First-principles data

With optB86b-vdW on r²SCAN geometries, we obtain for Ti dissolved in iridium monosilicide (space group Pnma) (chemical-potential range limited by precipitation of the pure elements or by vacancies forming spontaneously, without other compounds as competing phases) (remark: not checked against measurements) an equilibrium activation energy of diffusion as an interstitial, from its most stable site (Ir-rich) of 3.07 eV and an equilibrium activation energy of diffusion as an interstitial, from its most stable site (Si-rich) of 3.55 eV.